[HSE06] Ge2Si5(100) in C2/m, H-terminated 15.7 Å slab: theoretical band gap = 1.43 eV